DFT results

crystal & symmetry & method & incompressibility [GPa] & observed \\
\hline
CaHf3O7 & R-3m & r2SCAN meta-GGA & 162 & - \\
Bi3 In1 Te6 & R3m & r2SCAN+rVV10 & 30 & - \\
As3 Ca3 Mg2 & P6$_3$/mcm & r2SCAN+rVV10 & 51 & - \\
Ti6Ni17Ge7 & I4mm & r2SCAN meta-GGA & 198 & - \\
Nb4 Pb2 Ta19 & I4/m & r2SCAN meta-GGA & 180 & - \\
magnesium aluminum oxide & Imma & r2SCAN meta-GGA & 203 & MgAl2O4 (Fd-3m): bulk modulus = 196.2 GPa \\
Mg4 N6 Sn1 Ta1 & C2 & r2SCAN meta-GGA & 177 & - \\
Al2 Te4 Zr1 & P$\bar{3}$m1 & r2SCAN+D4 & 29 & - \\
Bi5 O5 Sc9 & C2/m & r2SCAN+rVV10 & 87 & - \\
Zr$_2$AlC MAX phase & P6$_3$/mmc & r2SCAN meta-GGA & 132 & - \\
Cu3TiO4 & P2/m & r2SCAN+U & 145 & - \\
zinc titanium nitride & P$\bar{4}$m2 & r2SCAN meta-GGA & 176 & - \\